{"compound": "ordered Hf0.5Zr0.5O2", "space_group": "Pc", "system": "defect pair of silicon on the hafnium site and an oxygen vacancy defect, polar orthorhombic phase, Hf and Zr in alternate (001) planes, charge +1, spin 1/2, on the O site with 2 Hf and 2 Zr at a mean 2.19 Å, about C1 symmetry, nucleus: Zr with 6 O at 2.04 to 2.26 Å, 3.49 Å from the atom with the most spin", "method": "PBEsol on HSE06 geometries", "remark": "not checked against measurements; this charge is never the stable one", "C_Q(⁹¹Zr) [MHz]": -52.1}